Calculated properties

r²SCANh run on K₃Li(NO₃)₄ in R3m, nonmagnetic calculation finished: V/N = 15 Å³ per atom